CsCu3S2 [P-3m1] / r2SCAN+rVV10 / theoretical VBM–CBM gap 1.64 eV
NaDyCl4 [P2/c] / r2SCAN+rVV10 / density 3.41 g/cc / energy above the lowest-energy combination of other phases 14 meV atom⁻¹